derived from r2SCAN, and from the RPA on the lowest face (on RPBE's orbitals, with r2SCAN's relaxation) predicts that SrMgNi2 [Pmma] has a Gb/γ<sub>s</sub> with b the interatomic spacing and γ<sub>s</sub> from the RPA of 13.1.